- amorphous SiO2 with 4.1 OH per nm², reaction O-[C3H9Si]* + InCp → O-In* + [C3H9Si]C5H5 (InCp = (cyclopentadienyl)indium) at a full inhibitor layer of (dimethylamino)trimethylsilane (bound by SiMe3(NMe2) + H* → SiC3H9* + C2H7N; 2.8 per nm²), 1.45 nm² cell: ωB97M-V//r2SCAN+rVV10 (remark: not checked against measurements; one patch of a glass that a learned potential made; the slab has a lower form) transition-state energy (relative to the separated reactants) 2.02 eV, activation barrier (from the adsorbed state) 2.54 eV, reaction energy (from the separated reactants to the adsorbed products) 0.71 eV, reaction energy (from the separated reactants to the separated products) 1.24 eV
- amorphous oxide of Ga and Zn in the atomic ratio 1:1, O atom (bonded to 1 Ga and 2 Zn at 1.80 to 1.93 Å), pristine, quenched model 2: HSE06 on r2SCAN geometries (remark: such values missed their lab check; a learned potential made the glass) quadrupole coupling C_Q of ¹⁷O 5.52 MHz
- a 3-atom Mn cluster on monolayer h-BN, lowest heaped or upright form: r2SCAN+rVV10 shortest Mn-Mn distance within the cluster 2.51 Å, shortest distance to a surface N atom 2.27 Å, net Bader charge on the cluster 0.08 e, net Hirshfeld spin moment on the cluster 5.1 μB, adhesion energy against the free cluster frozen in this shape (positive if bound) 0.49 eV
- Ti at the [1-10]-tilt Σ11 (113) symmetric grain boundary in fcc Rh, 1.19 solutes per nm² of boundary: PBEsol (remark: the same calculation in r2SCAN missed its lab check) segregation energy from its most stable site in bulk Rh (negative if bound) (most stable site) -0.06 eV
- O-vacancy defect in low-density a-InGaZnO4 (5.24 g cm⁻³), 168-atom model no. 1: r2SCAN (remark: a learned potential made the glass; not checked against measurements) mean energy over all O sites, relative to the most stable form found (charge +2, each only locally relaxed) 1.64 eV, standard deviation of the energy over all O sites (charge +2, each only locally relaxed) 0.70 eV
- CO adsorbed on Mo(110) already carrying 5.3 C adatoms per square nanometre, A = 1.12 nm²: rev-vdW-DF2 (remark: the surface itself rearranges; the layer has a lower arrangement that the search missed) shortest bond from adsorbate C to surface Mo 2.02 Å, shortest bond from adsorbate O to surface Mo 2.15 Å, C-O bond length within the adsorbate 1.31 Å
- AlN(0001), with NH2 on three in four of the top Al atoms and NH3 on the rest, band of the rock of NH2 bonded to Al (mixed with the torsion of NH2 bonded to Al; the 2nd highest in wavenumber of 3 such; 2 modes per cell), 1.0 nm² cell: PBEsol (remark: the slab has an unscreened polarization field) harmonic wavenumber (intensity-weighted mean) 773 cm-1
- Ga DB backed by three N atoms near the GaN(1-100)/SiO2 interface, 0.6 angstroms inside the GaN from interface 1: HSE06 (remark: one site in one model; shallow levels aren't counted) stable charge with the Fermi level at the VBM of GaN 1 e, stable charge with the Fermi level at the CBM of GaN 0.00 e
- gas-phase reaction CI2 → CI + I: a collision-limit estimate on ωB97M(2)//PBE0-D3(BJ) (remark: not checked against measurements) log10 of an upper bound on the high-pressure rate constant in s⁻¹ (200 °C) -6.1, log10 of an upper bound on the high-pressure rate constant in s⁻¹ (300 °C) -2.3, log10 of an upper bound on the high-pressure rate constant in s⁻¹ (400 °C) 0.4
- gaseous CH3C(CH3)NC(CH3)O: PBE0-D3(BJ) dipole moment 3.74 D, HOMO energy -7.07 eV, computed HOMO-LUMO gap 6.38 eV, zero-point energy 350.9 kJ/mol, standard entropy at 298 K 384 J/(mol K)
- aqueous [NbO2(OH)3]²⁻, distorted trigonal bipyramidal, singlet: ωB97M-V/SMD//B3LYP-D4 with no outer waters lowest Wiberg bond order from Nb to oxo 1.45, highest Wiberg bond order from Nb to oxo 1.47, lowest Wiberg bond order from Nb to hydroxide 0.53, highest Wiberg bond order from Nb to hydroxide 0.61
- the gas-phase oxidative addition Ir(C2H4)Cp + Si2H6 → Ir(C2H4)(SiH3)2Cp: ωB97X-D3(BJ) Hirshfeld charge on the Ir in the first reactant 0.16 e, Si-Si distance (reacting bond in the second reactant) 2.33 Å, Si-Si Mayer bond order (reacting bond in the second reactant) 0.95, Hirshfeld charge on the Si at the reaction site in the second reactant 0.2 e
- Cu (111), bare, reaction HfCp(NMe2)3 → C11H22HfN3* + H* (by C-H scission; HfCp(NMe2)3 = (cyclopentadienyl)tris(dimethylamido)hafnium) at a full inhibitor layer of iodoethane (bound by EtI → C2H5* + I*; 2.7 per nm²), 1.48 nm² slab cell, gas phase at 10 Pa: transition-state theory on r2SCAN+rVV10 (remark: not checked against measurements; a product has no bond to the surface, and might desorb; an unconfirmed saddle; the inhibitors move aside, over an unknown barrier; with estimated vibrations) log10 of the reverse rate constant in s⁻¹ (250 °C) 11.8
- insertion reaction SiHCl3 + SiH2 → SiH2ClSiHCl2 in the gas phase: PBE0-D3(BJ)//ωB97X-D3(BJ) reaction enthalpy at 298 K -236.8 kJ/mol
- the reaction Ru(CH2CHCHCH2)(CO)* → Ru(CO)* + CH2CHCHCH2* on Ru(0001): RPBE//rev-vdW-DF2 activation barrier from the adsorbed reactant 0.63 eV
- clean (010) surface of β-Ga2O3, surface Ga atom (bonded to 3 O, and to S of the adsorbate; level with the adsorbate-free surface's top heavy atom; one of 2 alike) beside reacted EtSH (split into C2H5S (on Ga) and H (on O)), coverage 0.73 × 10¹⁴ cm⁻²: HSE06 ΔSCF on r2SCAN+rVV10 geometries (remark: its lab check passed, but had no case like this; the surface is metastable, as it has a lower form; its calibration, in a metal, may not carry over; other products may be lower) core-level Ga 2p3/2 binding energy (from the vacuum level of the adsorbate-free surface, calibrated to one measured line) 1123.02 eV
- interstitial H near the interface of amorphous HfO2 on amorphous InGa3Zn2O8, 4.9 Å into the amorphous InGa3Zn2O8 from interface 1, bonded to 1 O at charge +1, bonded to 1 Ga + 1 Zn at charge -1: HSE06 (remark: one site in one model; a charge may be bound only by the small cell; its depth differs with its charge; this method missed its lab check) effective correlation energy U (charge 0) -4.56 eV
- gas-phase reaction InCl3 + HF → InFCl2 + HCl: ωB97M-V (remark: not checked against measurements; the saddle lies below the separated products; the barrier from the reactants' complex may be much higher) activation enthalpy at 298 K (one step, from separated reactants) 5.6 kJ/mol, Gibbs energy of activation at 298 K and 1 bar (one step, from separated reactants) 45 kJ/mol, Gibbs energy of activation at 500 K and 1 bar (one step, from separated reactants) 72 kJ/mol, Gibbs energy of activation at 700 K and 1 bar (one step, from separated reactants) 100 kJ/mol, activation entropy at 298 K and 1 bar (one step, from separated reactants) -131 J/(mol K)
- nucleophilic attack by F⁻(aq) on the SiON model cluster Si(OSiH3)2(NH2)-NHSiH3 with rupture of the Si–N bond, 3 additional explicit water molecules, 1 M etchant, associative pathway, not the lowest path found: ωB97M-V/SMD//B3LYP-D4 (remark: this method missed its lab check; ωB97M-V's Si-N barriers are far below those from measured etch rates) Gibbs energy barrier at 25 °C (largest rise from the reactants or any minimum reached first) 86.6 kJ/mol
- alpha-Al2O3 in R-3c, #167, Gd_Al defect, uncharged: PBEsol (partly with r2SCAN force constants) + T-matrix (remark: not checked against measurements) resonant phonon-scattering frequency 2.8 THz
- O3≡Si• dangling bond near the SiO2/Si0.75Ge0.25(001) interface, with the Si0.75Ge0.25 pseudomorphically strained to Si, 3.6 Å into the amorphous SiO2 from interface 2, total charge 0, reaction: Si-F + H2O → Si-OH + HF: HISS (remark: one path at one site in one model; the products have a lower arrangement; not checked against measurements) energy of the final state relative to the neutral passivated site alone and H2O in the gas 0.58 eV
- W(001)/o-Hf0.5Zr0.5O2/W(001) capacitor with an excess of 6.0 O/nm², model's only W atom bonded to six W and three O in the electrode in a stack: PBEsol on r2SCAN geometries (remark: atoms' shifts narrowly missed their lab check; one small model of the interface; the stack has a lower, rebuilt form) initial-state W 4f binding-energy shift (relative to the mean line inside the electrode) 1.00 eV
- Si(001) 2×1 surface with the first layer replaced by Ge, without co-adsorbates, reaction SnH2* → Sn* + H2(g) (elimination from an adsorbed fragment; the group's H leaves with one of its own H atoms) bridging neighbouring atoms of two dimers in one row (Ge and Ge), surface supercell of 2.36 nm²: r2SCAN+rVV10 (remark: not checked against measurements; the initial surface has a lower form; the surface rearranged as it relaxed) reaction energy (to the separated products) -0.21 eV, reaction energy (to the adsorbed products, before desorption) -0.29 eV
- V_O with 2 N substituted for 2 adjacent O near the amorphous SiO2/amorphous InGaZnO4 interface (model 2), z = 0.4 Å into amorphous SiO2, with z = 0 at interface 1: HISS (remark: one site in one model; a metastable level in HSE06; the same calculation in HSE06 missed its lab check) transition level above valence band of amorphous InGaZnO4 (-1/-2) 3.49 eV